First-principles data

Within DFT-r2SCAN, Mg₉PtAu₈Sn₅Ge₄ in I-4m2, #119 is found to have an enthalpy of formation of -0.44 eV atom⁻¹. KPtBi in I4/mmm, #139 was studied in r2SCAN+rVV10, where its enthalpy of formation equals -0.26 eV atom⁻¹. Within DFT-r2SCAN, SrCu₇O₁₂ in Im-3, #204 is found to have an enthalpy of formation of -0.85 eV atom⁻¹. Within DFT-r2SCAN, Zr₅Ru₄Si in P4/mmm, #123 is found to have an enthalpy of formation of -0.61 eV atom⁻¹. Tl₂TiO₃ in Pnma, #62 was studied in DFT-r2SCAN, where its enthalpy of formation equals -2.09 eV atom⁻¹. Within DFT-r2SCAN, Mo₁₄Al₁₁B₁₄ in Cmmm, #65 is found to have an enthalpy of formation of -0.46 eV atom⁻¹. K₈Sr₈Sn₈HCl₃₉ in P1, #1 was studied in r2SCAN+rVV10, where its enthalpy of formation equals -2.10 eV atom⁻¹. Within DFT-HSE06, Ba3Al3TaSi2O14 in P321 is found to have an enthalpy of formation of -3.15 eV atom⁻¹. ZrVGe in P4/nmm was studied in DFT-r2SCAN, where its enthalpy of formation equals -0.76 eV atom⁻¹. Hf₅Pt₂Cu₃In₃Sn₂ in Cm, #8 was studied in r2SCAN+rVV10, where its enthalpy of formation equals -0.56 eV atom⁻¹. Within DFT-r2SCAN, ZnAl in R-3m, #166 is found to have an enthalpy of formation of 0.03 eV atom⁻¹. RbTl3Cr2V2Cl10F2 in P1 was studied in DFT-r2SCAN, where its enthalpy of formation equals -1.72 eV atom⁻¹. Within DFT-r2SCAN, GdAl₂₃TiSi₅O₄₈ in Pm, #6 is found to have an enthalpy of formation of -3.20 eV atom⁻¹. Ba3ScHfZrO8F in Amm2 was studied in DFT-HSE06, where its enthalpy of formation equals -3.48 eV atom⁻¹. Within DFT-r2SCAN, AuGaO₂ in P4₂/mmc, #131 is found to have an enthalpy of formation of -1.21 eV atom⁻¹. Sc₂CuAl₃ in R-3m, #166 was studied in DFT-r2SCAN, where its enthalpy of formation equals -0.52 eV atom⁻¹. Ca₂Os₃O₈ in Cm, #8 was studied in r2SCANh, where its enthalpy of formation equals -1.71 eV atom⁻¹. Within r2SCAN+rVV10, Mo₃Ga₃Si₂As in C2, #5 is found to have an enthalpy of formation of -0.27 eV atom⁻¹. Pd₅Cu₁₂As₆ in P31m, #157 was studied in DFT-r2SCAN, where its enthalpy of formation equals -0.07 eV atom⁻¹. Within DFT-r2SCAN, germanium monoarsenide in R3m, #160 is found to have an enthalpy of formation of 0.04 eV atom⁻¹. Within DFT-r2SCAN, NaCo₃Se₃ in P6₃/m, #176 is found to have an enthalpy of formation of -0.43 eV atom⁻¹. Within r2SCAN+U, Mg₃Ge₃V₂O₁₂ in R3, #146 is found to have an enthalpy of formation of -2.42 eV atom⁻¹. Within DFT-r2SCAN, MnCo₅GeSi in Pmmn, #59 is found to have an enthalpy of formation of -0.26 eV atom⁻¹. KBaSb in F-43m, #216 was studied in r2SCAN+rVV10, where its enthalpy of formation equals -0.96 eV atom⁻¹.